LAK on r2SCAN geometries predicts that an O atom (bonded to 1 In and 2 Ga; to 2 Ga and 1 Zn without the defect; 1.94 Å from the defect) at an O vacancy (charge +2; the missing O was bonded to 2 Ga and 2 Zn; nearest metals Ga at 2.1 Å, Zn at 2.2 Å, Zn at 2.3 Å, Ga at 2.3 Å and In at 3.4 Å) in amorphous InGaZnO4 (cooled at 3 K/ps) (remark: such values missed their lab check; a learned potential made the glass; the sign means little, as η is near 1) has a C_Q(¹⁷O) of 3.62 MHz.